Compound & System & Functional & P$_{min}$ (q = +2, E$_{F}$ at VBM), lowest principal value of the elastic dipole tensor P$_{ij}$ (P > 0 for expansion) [eV] & Elastic dipole tensor, middle principal component, q = +2, E$_{F}$ at VBM, positive if the defect expands the lattice [eV] & Largest principal value of the elastic dipole tensor in charge state +2 with the Fermi level at the VBM (positive for lattice expansion) [eV] \\
\hline
diamond (C) & O$_{\mathrm{C}}$-O$_{\mathrm{C}}$ complex, in its lowest form at each charge & DD-r²SCAN & -2.0 & -2.0 & 27.7 \\